Computed values

A loss peak (mostly the symmetric Ge-H stretch of GeH3 bonded to Ge) in the infrared difference spectrum (after less before, reacting groups only, field normal to the surface, 20 cm-1 line width) of the step GeH3* → GeH* + H2(g) (at two bonded surface atoms (Ge-GeH3 and Ge-H)) on Si(110) with adsorbed H covering the rest of the surface (A_cell = 1.3 nm²) was studied in r²SCAN+rVV10 (remark: not checked against measurements; this method's intensities are noisy on Si and Ge, and weak ones by twofold or more; the product may have lower forms), where its infrared (IR) absorption intensity lost per simulation cell, as for one line of the same height equals 44 km/mol.
Within r²SCAN+rVV10, a loss peak (mostly the O-H stretch of weakly hydrogen-bonded OH bonded to Si) in the infrared difference spectrum (after less before, reacting groups only, field normal to the surface, 20 cm-1 line width) of the step O-H* + Ru(EtCp)(dmpd) → O-Ru(EtCp)* + Hdmpd (dmpd = 2,4-dimethylpentadienyl) on α-cristobalite SiO2(101) with 4.9 single silanols per nm² (1.6 nm² cell) (remark: not checked against measurements; the product may have lower forms) is found to have an infrared (IR) absorption intensity lost per simulation cell, as for one line of the same height of 18 km/mol.
Within r²SCAN+rVV10, a loss peak (mostly the C-H stretch of CH3 bonded to Ru and Si; the higher in wavenumber of 2 such) in the infrared difference spectrum (after less before, reacting groups only, field normal to the surface, 20 cm-1 line width) of the step Cl* + SiMe3* → SiMe3Cl (earlier: SiMe3Cl dissociates at its bond to Cl) on bare Ru(0001) (1.0 nm² cell) (remark: not checked against measurements; the product may have lower forms) is found to have an infrared (IR) absorption intensity lost per simulation cell, as for one line of the same height of 3.5 km/mol.
A loss peak (mostly the scissor of NH2 bonded to Si) in the infrared difference spectrum (after less before, reacting groups only, field normal to the surface, 20 cm-1 line width) of the step N-H* + SiH2I2 → N-SiH2I* + HI on β-Si3N4(0001) (NH2: 6.0 nm⁻², NH: 6.0 nm⁻²) (A_cell = 1.5 nm²) was studied in r²SCAN+rVV10 (remark: not checked against measurements; the product may have lower forms), where its infrared (IR) absorption intensity lost per simulation cell, as for one line of the same height equals 30 km/mol.
A loss peak (mostly the O-H stretch of OH bonded to two Al; the lower in wavenumber of 2 such) in the infrared difference spectrum (after less before, reacting groups only, field normal to the surface, 20 cm-1 line width) of the step O-H* + SiMe2(NMe2)2 → O-SiMe2(NMe2)* + HNMe2 on hydroxylated α-Al2O3(0001) surface with 15.3 bridging OH groups per nm² (A_cell = 1.4 nm²) was studied in r²SCAN+rVV10 (remark: not checked against measurements; the product may have lower forms), where its infrared (IR) absorption intensity lost per simulation cell, as for one line of the same height equals 7.1 km/mol.